Relaxed structures from a DFT study of these cases:
- an O vacancy with added 2 F near the interface of monoclinic HfO2(001) on amorphous SiO2
- an O vacancy near the interface of monoclinic HfO2(001) on amorphous SiO2

They can include metastable forms and reference structures, such as a clean host or a free molecule. Learned potentials proposed many of the starting structures, and made any amorphous part.

A periodic cell (F2Hf50O177Si39), relaxed in r2SCAN:
268
Lattice="11.4649 0 0 0.1224 11.5557 0 0 0 26.6217" pbc="T T T"
O 10.499 1.823 0.12
O 0.506 4.078 0.075
O 2.876 8.641 0.084
O 7.933 8.805 0.093
O 3.447 11.325 0.078
O 1.166 6.734 0.218
O 6.192 4.167 0.313
O 2.785 2.302 0.507
O 9.632 5.33 0.497
O 0.59 9.317 0.506
O 7.46 0.245 0.633
Hf 5.688 11.399 0.681
O 5.45 7.02 0.763
Hf 3.54 6.788 0.976
Hf 9.996 9.022 0.975
Hf 0.789 2.244 1.231
Hf 7.789 4.497 1.261
Hf 9.131 0.787 1.412
Hf 4.75 3.2 1.386
Hf 2.414 10.107 1.542
Hf 0.133 5.592 1.59
Hf 6.827 7.987 1.677
O 1.199 0.321 1.77
O 8.33 2.692 1.822
O 3.633 4.904 1.761
O 5.871 9.733 1.891
O 10.637 7.365 2.004
O 5.49 1.46 2.369
O 10.144 10.697 2.405
O 7.759 6.179 2.473
O 0.926 3.787 2.553
O 3.302 8.373 2.568
O 8.62 8.684 2.724
O 10.83 1.76 2.75
O 6.312 4.032 2.836
O 1.697 6.287 2.818
O 3.874 10.984 2.766
O 3.559 2.868 3.227
O 10.324 5.127 3.226
O 8.157 0.572 3.295
O 1.261 9.751 3.27
O 5.898 7.595 3.501
Hf 0.235 0.02 3.658
Hf 7.166 2.311 3.699
Hf 2.643 4.633 3.701
Hf 9.508 6.993 3.717
Hf 4.856 9.372 3.747
Hf 3.995 1.071 4.026
Hf 1.791 7.952 4.132
Hf 8.688 10.317 4.104
Hf 10.878 3.371 4.163
Hf 6.336 5.707 4.183
O 1.957 0.81 4.407
O 8.874 3.059 4.519
O 4.34 5.409 4.487
O 6.673 10.05 4.463
O 11.245 7.576 4.568
O 5.887 1.339 5.042
O 1.33 3.663 5.104
O 8.242 5.955 5.124
O 10.57 10.576 5.052
O 3.668 8.275 5.16
O 11.172 1.497 5.34
O 4.394 10.754 5.343
O 6.625 3.811 5.4
O 2.085 6.109 5.423
O 8.972 8.415 5.378
O 3.62 2.082 5.902
O 1.386 9.005 5.918
O 8.304 11.331 5.931
O 10.522 4.418 5.964
O 5.98 6.626 6.06
Hf 1.615 1.774 6.287
Hf 10.876 8.653 6.348
Hf 6.303 10.996 6.298
Hf 8.503 4.091 6.36
Hf 3.95 6.395 6.386
Hf 9.928 0.45 6.714
Hf 5.338 2.782 6.722
Hf 3.132 9.686 6.742
Hf 0.796 5.1 6.794
Hf 7.725 7.377 6.797
O 2.168 11.482 7.041
O 9.005 2.275 7.144
O 6.752 9.162 7.112
O 4.402 4.576 7.154
O 11.345 6.896 7.244
O 6.244 1.088 7.664
O 1.681 3.394 7.713
O 10.912 10.314 7.651
O 8.604 5.693 7.778
O 4.036 7.999 7.769
O 0.13 1.332 7.942
O 4.814 10.562 7.927
O 7.049 3.667 8.012
O 9.38 8.234 8.041
O 2.477 5.961 8.055
O 8.853 0.12 8.525
O 4.304 2.473 8.541
O 2.03 9.335 8.501
O 11.182 4.753 8.634
O 6.692 7.072 8.694
Hf 7.952 1.917 8.92
Hf 5.702 8.852 8.947
Hf 1.123 11.155 8.876
Hf 3.365 4.259 8.987
Hf 10.262 6.564 9.087
Hf 4.756 0.642 9.286
Hf 0.194 2.937 9.371
Hf 9.415 9.872 9.365
Hf 7.133 5.249 9.45
Hf 2.52 7.607 9.466
O 2.76 0.278 9.667
O 7.433 9.562 9.755
O 9.675 2.475 9.894
O 5.128 4.931 9.9
O 0.556 7.163 9.934
O 11.293 10.163 10.216
O 6.636 0.89 10.266
O 2.06 3.225 10.297
O 8.997 5.418 10.406
O 4.46 7.787 10.393
O 0.505 1.029 10.503
O 5.187 10.293 10.501
O 7.371 3.344 10.551
O 2.865 5.658 10.655
O 9.714 7.972 10.745
O 4.372 1.694 11.065
O 2.138 8.934 11.098
O 9.017 11.028 11.138
O 11.3 3.912 11.273
Hf 2.367 1.287 11.493
Hf 9.261 3.691 11.606
O 6.745 6.185 11.555
Hf 7.116 10.519 11.614
Hf 4.736 5.988 11.664
Hf 0.118 8.359 11.708
Hf 10.671 0.07 11.834
Hf 6.173 2.262 11.81
Hf 3.886 9.555 11.875
Hf 1.598 4.658 12.042
O 7.607 8.842 12.439
O 3.093 11.235 12.382
Hf 8.418 7.089 12.463
O 5.045 3.903 12.56
O 1.468 6.989 12.557
O 11.068 9.961 12.743
O 9.683 1.704 12.841
O 2.586 2.975 12.833
O 7.245 0.745 12.89
O 0.828 0.899 13.029
O 4.036 7.822 12.991
O 7.662 3.145 13.058
O 9.419 5.007 13.105
O 5.52 10.551 13.063
O 10.483 7.178 13.223
O 3.302 5.525 13.303
O 4.755 1.596 13.637
Si 4.023 3.114 13.58
Si 2.721 7.027 13.579
Si 8.283 1.774 13.677
O 0.535 4.883 13.664
Si 10.645 5.677 13.951
Si 5.07 0.045 14.247
O 1.557 10.142 14.298
Si 0.962 0.149 14.435
O 8 6.894 14.428
O 2.274 7.675 15.003
F 9.335 10.207 14.963
F 10.996 0.27 15.101
O 3.861 3.542 15.085
O 4.08 10.853 15.141
O 8.203 1.789 15.302
O 6.174 0.325 15.374
Si 1.516 9.035 15.484
O 1.936 0.763 15.579
O 10.501 5.493 15.55
O 11.437 8.748 15.795
Si 7.994 7.136 16.009
Si 6.883 1.468 16.246
Si 10.027 9.445 16.164
Si 3.029 11.211 16.304
O 5.969 2.811 16.47
Si 4.557 3.642 16.527
O 6.523 7.562 16.489
O 8.983 8.312 16.528
O 2.265 9.821 16.706
O 4.642 5.231 16.804
O 8.498 5.919 16.992
Si 10.075 5.551 17.108
O 10.251 10.425 17.416
O 3.546 0.361 17.595
O 3.509 3.011 17.577
O 7.168 0.794 17.689
O 4.348 7.801 17.683
O 11.154 6.599 17.769
Si 5.912 8.285 17.786
O 6.317 9.85 17.763
O 2.349 6.069 17.915
Si 3.956 6.226 17.901
O 10.169 4.265 18.127
Si 3.105 1.702 18.415
Si 7.001 11.044 18.638
O 1.522 1.641 18.722
Si 0.981 6.373 18.735
Si 10.05 10.602 19.01
O 6.449 7.7 19.213
O 4.66 5.751 19.286
O 8.447 10.661 19.288
O 10.732 0.374 19.442
O 1.246 7.686 19.613
Si 10.726 4.24 19.677
O 0.616 5.131 19.705
O 3.981 1.734 19.755
O 5.919 11.327 19.805
Si 0.422 1.402 19.899
O 10.724 9.39 19.855
Si 5.934 6.41 20.04
O 11.104 2.771 20.188
O 7.173 5.393 20.232
O 1.82 10.062 20.447
Si 0.677 8.902 20.478
Si 4.836 0.728 20.679
O 9.656 4.838 20.739
O 1.221 0.912 21.235
Si 8.211 5 21.418
O 5.865 1.634 21.521
O 5.369 6.78 21.516
O 3.838 11.454 21.542
Si 2.236 11.148 21.591
O 5.161 4.127 22.002
O 0.479 8.471 22.034
O 7.704 3.581 22.074
Si 6.228 2.954 22.356
O 8.219 6.195 22.546
Si 4.994 5.636 22.593
O 1.765 10.521 23.03
O 3.514 5.777 23.157
Si 0.741 9.289 23.407
O 6.009 5.78 23.844
O 6.078 2.448 23.898
Si 7.39 6.591 23.907
O 10.794 9.813 23.967
O 7.089 8.148 24.217
O 10.111 0.692 24.338
O 11.169 2.993 24.437
O 1.742 4.549 24.413
O 8.283 10.377 24.491
O 3.549 1.434 24.59
Si 3.222 5.126 24.615
O 1.32 8.346 24.586
O 10.782 5.541 24.753
Si 9.803 10.752 24.807
Si 4.838 2.413 24.913
O 4.196 3.882 24.996
Si 0.328 4.34 25.082
Si 11.075 1.605 25.212
O 8.206 6.024 25.187
Si 7.265 9.38 25.278
O 1.126 1.082 25.647
O 3.425 6.199 25.744
Si 9.709 6.237 25.739
O 5.946 10.184 25.717
Si 2.757 1.099 25.97
O 10.154 7.747 25.992
Si 1.374 8.209 26.192
O 5.246 1.818 26.382
O 9.964 10.762 26.426

A periodic cell (F2Hf50O177Si39), relaxed in r2SCAN:
268
Lattice="11.4649 0 0 0.1224 11.5557 0 0 0 26.6217" pbc="T T T"
O 0.534 4.062 0.05
O 10.489 1.824 0.101
O 2.894 8.614 0.096
O 7.956 8.85 0.136
O 3.459 11.301 0.092
O 1.16 6.714 0.2
O 6.152 4.138 0.288
O 2.788 2.279 0.505
O 0.607 9.296 0.505
O 7.471 0.265 0.595
O 9.671 5.285 0.558
Hf 5.699 11.409 0.671
O 5.466 7.008 0.781
Hf 3.555 6.766 0.991
Hf 10.016 9.011 0.986
Hf 0.784 2.223 1.218
Hf 7.757 4.494 1.23
Hf 9.132 0.786 1.4
Hf 4.73 3.172 1.359
Hf 0.146 5.572 1.586
Hf 2.421 10.085 1.551
Hf 6.839 7.992 1.69
O 1.204 0.305 1.777
O 8.326 2.694 1.81
O 3.631 4.874 1.759
O 5.875 9.741 1.894
O 10.655 7.353 2.016
O 5.486 1.442 2.336
O 10.142 10.69 2.401
O 0.931 3.766 2.538
O 7.763 6.165 2.458
O 3.31 8.361 2.576
O 10.826 1.743 2.738
O 8.634 8.666 2.749
O 6.314 4.023 2.815
O 1.717 6.275 2.803
O 3.864 10.962 2.791
O 3.564 2.843 3.231
O 10.35 5.114 3.245
O 8.142 0.552 3.273
O 1.25 9.728 3.267
O 5.91 7.589 3.506
Hf 0.227 -0.001 3.655
Hf 7.162 2.3 3.682
Hf 2.646 4.613 3.692
Hf 9.52 6.969 3.728
Hf 4.86 9.358 3.754
Hf 3.99 1.052 4.03
Hf 1.789 7.932 4.128
Hf 8.689 10.31 4.108
Hf 10.878 3.348 4.155
Hf 6.344 5.69 4.169
O 1.953 0.781 4.408
O 8.874 3.009 4.528
O 4.343 5.406 4.462
O 6.683 10.024 4.478
O 11.25 7.547 4.588
O 5.884 1.322 5.029
O 1.326 3.634 5.09
O 8.24 5.93 5.109
O 10.569 10.549 5.06
O 3.665 8.252 5.156
O 11.163 1.462 5.336
O 6.622 3.786 5.381
O 2.08 6.081 5.398
O 8.984 8.393 5.418
O 4.404 10.723 5.365
O 3.615 2.036 5.91
O 1.387 8.982 5.917
O 8.302 11.339 5.925
O 10.515 4.394 5.953
O 5.98 6.606 6.055
Hf 1.608 1.733 6.277
Hf 6.31 10.963 6.312
Hf 8.501 4.052 6.353
Hf 3.947 6.37 6.366
Hf 10.884 8.627 6.37
Hf 9.931 0.406 6.736
Hf 5.343 2.747 6.713
Hf 3.133 9.65 6.748
Hf 0.791 5.075 6.767
Hf 7.714 7.36 6.802
O 2.171 11.447 7.046
O 4.372 4.527 7.097
O 6.766 9.157 7.142
O 9.055 2.259 7.217
O 11.357 6.878 7.273
O 6.252 1.049 7.67
O 1.656 3.362 7.685
O 8.58 5.664 7.742
O 10.909 10.272 7.671
O 4.027 7.964 7.758
O 0.122 1.283 7.927
O 7.044 3.613 7.978
O 2.452 5.93 8.011
O 4.805 10.522 7.961
O 9.377 8.186 8.135
O 8.822 0.037 8.548
O 2.008 9.291 8.504
O 4.316 2.437 8.551
O 11.154 4.722 8.6
O 6.691 7.072 8.679
Hf 7.921 1.849 8.926
Hf 3.364 4.234 8.946
Hf 1.126 11.109 8.876
Hf 5.679 8.831 8.982
Hf 10.294 6.534 9.121
Hf 4.716 0.599 9.305
Hf 0.191 2.905 9.323
Hf 7.143 5.233 9.387
Hf 2.495 7.549 9.454
Hf 9.378 9.813 9.455
O 2.744 0.232 9.681
O 5.145 4.948 9.768
O 7.386 9.535 9.833
O 0.519 7.158 10.031
O 9.685 2.167 10.063
O 2.029 3.204 10.245
O 6.595 0.859 10.282
O 9.007 5.393 10.331
O 11.242 10.263 10.284
O 0.565 1.07 10.434
O 4.419 7.773 10.359
O 7.388 3.318 10.502
O 2.88 5.605 10.557
O 5.11 10.238 10.599
O 9.758 8.007 10.952
O 4.315 1.599 11.091
O 2.114 8.833 11.093
O 11.223 3.873 11.174
O 8.956 10.946 11.242
O 6.778 6.206 11.477
Hf 10.531 0.366 11.577
Hf 2.337 1.24 11.551
Hf 9.193 3.674 11.585
Hf 4.75 5.985 11.563
Hf 7.007 10.506 11.697
Hf 6.102 2.264 11.803
Hf 1.527 4.59 11.94
Hf 0.254 8.308 11.94
Hf 3.795 9.478 11.993
O 5.063 4.001 12.33
O 1.49 6.666 12.421
Hf 8.408 7.108 12.441
O 2.801 11.101 12.374
O 7.46 8.828 12.517
O 9.557 1.821 12.79
O 2.575 2.959 12.797
O 7.179 0.742 12.91
O 4.054 7.594 12.932
O 11.249 10.22 12.925
O 0.541 0.972 13.005
O 9.373 5.07 12.997
O 7.557 3.185 13.061
O 5.306 10.682 13.147
O 3.31 5.305 13.188
O 10.598 7.136 13.388
Si 3.958 3.53 13.473
O 4.863 1.891 13.563
O 0.46 4.7 13.594
Si 2.673 6.886 13.559
Si 8.179 1.814 13.676
O 1.826 8.657 13.727
Si 10.622 5.547 13.949
Si 0.246 11.351 14.039
Si 4.918 0.349 14.201
O 8.023 6.884 14.393
F 10.182 0.116 14.725
O 3.487 0.172 14.899
O 4.002 3.759 15.032
O 2.42 6.887 15.198
O 8.097 1.754 15.289
O 1.168 11.158 15.314
O 5.964 0.328 15.431
Si 1.808 8.409 15.356
O 10.368 5.101 15.494
Si 8.208 7.378 15.898
O 9.214 8.688 15.898
Si 2.65 11.024 15.953
O 0.368 8.544 16.071
O 2.851 9.421 16.086
Si 6.808 1.425 16.26
O 5.969 2.787 16.517
Si 4.562 3.59 16.515
O 6.788 7.776 16.526
Si 10.48 8.965 16.845
O 4.755 5.095 17.035
O 8.812 6.307 16.983
Si 10.189 5.459 17.065
O 3.413 2.785 17.308
O 2.695 0.184 17.37
O 0.107 6.228 17.447
O 10.581 10.438 17.496
O 7.167 0.79 17.698
O 4.533 7.719 17.686
Si 6.039 8.331 17.825
O 6.278 9.925 17.825
Si 4.136 6.181 18.052
Si 2.887 1.561 18.202
O 2.556 6.013 18.183
F 10.176 8.126 18.164
O 10.061 4.357 18.288
Si 1.086 6.334 18.728
Si 7.068 11.058 18.677
O 1.445 1.928 18.802
Si 10.167 10.732 19.056
O 8.552 10.653 19.195
O 3.987 1.335 19.342
O 6.575 7.81 19.28
O 10.663 0.613 19.407
O 1.109 7.786 19.433
O 4.835 5.828 19.463
Si 10.704 4.34 19.815
O 0.581 5.245 19.803
Si 0.389 1.542 19.965
O 6.108 11.309 19.956
O 10.846 9.695 20.099
Si 6.077 6.562 20.176
O 11.103 2.893 20.38
O 7.309 5.554 20.369
Si 0.76 8.945 20.484
O 1.994 10.015 20.454
Si 4.839 0.72 20.557
O 9.713 4.924 20.945
O 1.211 0.879 21.206
O 5.691 1.886 21.262
O 3.747 0 21.543
Si 8.252 5.043 21.575
O 5.493 6.951 21.648
Si 2.286 11.16 21.579
O 5.161 4.297 21.996
O 0.62 8.419 22.019
O 7.665 3.599 22.095
Si 6.145 3.041 22.272
Si 5.008 5.773 22.65
O 8.253 6.154 22.776
O 1.799 10.53 23.016
O 3.51 5.902 23.169
Si 0.798 9.273 23.388
O 5.956 2.393 23.757
O 10.831 9.779 23.928
O 5.962 5.801 23.96
Si 7.36 6.567 24.077
O 10.145 0.661 24.318
O 7.1 8.134 24.313
O 11.232 2.956 24.414
O 1.683 4.672 24.355
O 8.319 10.356 24.486
O 3.486 1.388 24.568
Si 3.192 5.158 24.583
O 1.36 8.346 24.589
Si 4.771 2.386 24.838
O 10.677 5.469 24.764
Si 9.848 10.717 24.788
O 4.116 3.853 24.886
Si 0.313 4.335 25.064
Si 11.089 1.582 25.204
Si 7.294 9.402 25.312
O 8.121 5.994 25.401
O 1.118 1.039 25.685
O 5.964 10.201 25.712
O 3.443 6.151 25.775
Si 9.685 6.196 25.807
Si 2.753 1.064 25.978
O 10.132 7.71 26.011
Si 1.396 8.191 26.191
O 5.217 1.81 26.311
O 10.004 10.736 26.409

A periodic cell (F2Hf50O177Si39, charge +4), relaxed in r2SCAN:
268
Lattice="11.4649 0 0 0.1224 11.5557 0 0 0 26.6217" pbc="T T T"
O 10.514 1.769 0.093
O 0.525 4.044 0.054
O 2.882 8.604 0.115
O 7.944 8.782 0.108
O 3.478 11.287 0.092
O 1.156 6.714 0.177
O 6.153 4.097 0.264
O 2.801 2.245 0.531
O 9.65 5.254 0.532
O 0.582 9.28 0.477
O 7.461 0.22 0.627
Hf 5.655 11.36 0.711
O 5.399 6.917 0.818
Hf 9.989 8.964 0.981
Hf 3.474 6.746 1.071
Hf 0.793 2.194 1.21
Hf 7.767 4.452 1.218
Hf 9.167 0.744 1.399
Hf 4.711 3.145 1.399
Hf 0.12 5.529 1.585
Hf 2.41 10.07 1.56
Hf 6.816 7.931 1.663
O 1.194 0.27 1.777
O 8.294 2.632 1.762
O 3.599 4.831 1.762
O 5.85 9.67 1.877
O 10.652 7.319 2.005
O 5.482 1.394 2.362
O 7.753 6.118 2.446
O 10.143 10.64 2.399
O 0.92 3.735 2.546
O 3.295 8.325 2.591
O 10.811 1.709 2.724
O 8.605 8.624 2.714
O 6.3 3.98 2.794
O 1.721 6.254 2.783
O 3.876 10.93 2.773
O 10.344 5.085 3.231
O 8.162 0.526 3.279
O 3.571 2.813 3.261
O 1.258 9.699 3.292
O 5.91 7.55 3.5
Hf 7.143 2.25 3.675
Hf 2.622 4.573 3.705
Hf 9.5 6.938 3.709
Hf 0.339 11.521 3.658
Hf 4.848 9.311 3.757
Hf 3.975 1.005 4.045
Hf 10.867 3.309 4.149
Hf 8.673 10.264 4.095
Hf 6.327 5.643 4.155
Hf 1.772 7.895 4.157
O 1.942 0.75 4.414
O 6.657 10.014 4.45
O 8.854 3.021 4.473
O 4.324 5.381 4.453
O 11.232 7.529 4.577
O 5.872 1.281 5.035
O 1.315 3.588 5.106
O 8.225 5.9 5.1
O 10.561 10.509 5.06
O 3.655 8.217 5.174
O 11.149 1.436 5.324
O 6.596 3.751 5.362
O 2.061 6.035 5.408
O 8.948 8.358 5.369
O 4.368 10.679 5.367
O 3.602 1.974 5.944
O 8.288 11.266 5.925
O 10.501 4.352 5.958
O 1.382 8.895 6.002
O 5.965 6.549 6.053
Hf 1.594 1.696 6.286
Hf 8.478 4.042 6.321
Hf 6.288 10.942 6.293
Hf 3.942 6.338 6.356
Hf 10.846 8.596 6.352
Hf 9.909 0.399 6.7
Hf 5.331 2.724 6.7
Hf 0.766 5.028 6.774
Hf 7.7 7.33 6.775
Hf 3.128 9.624 6.776
O 2.097 11.373 7.042
O 8.969 2.221 7.109
O 4.338 4.495 7.111
O 6.701 9.1 7.098
O 11.322 6.826 7.249
O 6.22 1.026 7.657
O 1.661 3.329 7.711
O 8.57 5.643 7.75
O 10.897 10.256 7.678
O 4.003 7.915 7.784
O 0.098 1.278 7.94
O 4.782 10.503 7.947
O 7.012 3.619 7.966
O 2.438 5.902 8.046
O 9.36 8.185 8.033
O 8.834 0.084 8.506
O 4.344 2.441 8.574
O 11.181 4.698 8.653
O 6.665 7.038 8.695
O 2.093 9.298 8.721
Hf 7.913 1.874 8.882
Hf 3.332 4.161 8.942
Hf 5.674 8.801 8.94
Hf 1.086 11.099 8.89
Hf 10.24 6.501 9.065
Hf 4.715 0.586 9.28
Hf 9.39 9.844 9.332
Hf 0.163 2.858 9.356
Hf 7.104 5.195 9.394
Hf 2.462 7.44 9.425
O 2.705 0.333 9.594
O 7.408 9.573 9.701
O 5.061 4.932 9.847
O 9.637 2.431 9.868
O 0.485 7.163 9.989
O 6.603 0.865 10.261
O 2.059 3.099 10.287
O 8.964 5.367 10.349
O 11.278 10.077 10.272
O 0.461 0.965 10.524
O 7.319 3.314 10.507
O 4.353 7.778 10.451
O 5.191 10.246 10.514
O 2.764 5.581 10.65
O 9.575 7.952 10.752
O 4.329 1.539 11.127
O 8.991 11.019 11.096
O 11.288 3.762 11.305
Hf 2.326 1.149 11.51
O 6.694 6.114 11.508
O 2.075 8.506 11.544
Hf 9.212 3.651 11.561
Hf 4.708 5.917 11.625
Hf 7.107 10.55 11.563
Hf 6.129 2.241 11.787
Hf 11.306 8.416 11.751
Hf 10.604 0.107 11.869
Hf 1.622 4.448 11.959
Hf 4.09 9.463 11.997
O 2.873 10.902 12.103
Hf 8.296 7.065 12.405
O 7.402 8.798 12.355
O 4.947 3.899 12.486
O 1.638 7.487 12.524
O 9.642 1.729 12.829
O 10.848 9.979 12.795
O 7.221 0.736 12.881
O 2.55 2.848 12.881
O 7.62 3.151 13.017
O 9.424 5.036 12.989
O 0.8 0.714 13.111
O 4.183 7.736 13.135
O 5.454 10.601 13.096
O 3.181 5.517 13.215
O 10.385 7.251 13.264
O 0.627 5.327 13.393
O 4.834 1.665 13.631
Si 4.001 3.111 13.588
Si 8.238 1.791 13.673
Si 2.839 7.018 13.698
Si 10.613 5.707 13.867
Si 5.056 0.132 14.284
O 7.877 6.867 14.334
O 1.37 9.929 14.411
Si 0.814 11.472 14.519
F 10.747 11.532 14.929
O 3.838 11.19 14.98
O 3.846 3.609 15.067
O 2.29 7.549 15.102
O 8.157 1.785 15.283
O 6.128 0.3 15.445
O 10.535 5.154 15.389
Si 1.598 8.933 15.677
O 1.496 0.558 15.773
Si 8.128 7.334 15.853
O 9.094 8.657 15.861
Si 6.859 1.492 16.271
O 0.185 8.638 16.34
Si 2.922 11.291 16.315
O 5.959 2.848 16.407
Si 4.582 3.724 16.509
O 6.748 7.685 16.566
O 4.722 5.315 16.741
O 2.539 9.758 16.707
O 8.811 6.19 16.803
Si 10.249 5.46 16.979
Si 10.215 9.005 16.959
O 0.081 6.325 17.403
O 3.517 0.516 17.509
O 3.546 3.142 17.59
O 10.232 10.489 17.566
O 7.164 0.899 17.73
O 4.54 7.86 17.701
O 6.474 9.932 17.809
Si 4.15 6.291 17.923
Si 6.085 8.371 17.86
O 2.561 6.162 18.069
O 10.14 4.356 18.187
F 9.856 8.114 18.228
Si 3.134 1.823 18.414
O 1.56 1.78 18.735
Si 1.094 6.432 18.662
Si 7.035 11.162 18.712
Si 10.052 10.831 19.155
O 4.902 5.762 19.251
O 6.588 7.797 19.3
O 10.714 0.646 19.418
O 1.05 7.877 19.371
O 8.459 10.885 19.442
O 4.01 1.799 19.749
Si 10.769 4.376 19.727
O 0.621 5.319 19.725
O 5.881 11.372 19.814
Si 0.477 1.555 19.923
Si 6.074 6.484 20.093
O 10.775 9.736 20.11
O 11.244 2.949 20.271
O 7.304 5.481 20.321
O 1.931 10.082 20.446
Si 0.71 8.999 20.461
Si 4.842 0.796 20.699
O 9.741 4.915 20.848
O 1.235 0.938 21.227
O 5.9 1.675 21.534
Si 8.294 5.034 21.516
O 5.411 6.815 21.544
Si 2.267 11.191 21.597
O 3.853 11.548 21.592
O 5.187 4.157 22
O 0.599 8.434 21.988
O 7.747 3.61 22.123
Si 6.263 2.993 22.364
Si 5.011 5.658 22.593
O 8.28 6.18 22.696
O 1.756 10.55 23.024
O 3.532 5.807 23.176
Si 0.789 9.264 23.363
O 6.089 2.501 23.917
O 5.989 5.758 23.887
Si 7.373 6.548 23.994
O 10.818 9.715 23.957
O 10.167 0.617 24.311
O 7.071 8.109 24.277
O 11.216 2.93 24.412
O 1.693 4.612 24.372
O 8.307 10.329 24.476
O 3.582 1.409 24.607
Si 3.189 5.119 24.594
O 1.383 8.337 24.558
O 10.699 5.456 24.752
Si 9.838 10.684 24.764
Si 4.85 2.423 24.913
O 4.129 3.865 25.02
Si 0.306 4.3 25.058
Si 11.108 1.547 25.185
O 8.124 5.981 25.333
Si 7.287 9.358 25.282
O 1.153 1.036 25.665
O 5.986 10.191 25.732
O 3.339 6.157 25.797
Si 9.673 6.16 25.77
Si 2.78 1.057 25.973
O 10.133 7.672 26.007
Si 1.402 8.199 26.152
O 5.259 1.806 26.388
O 9.949 10.707 26.41
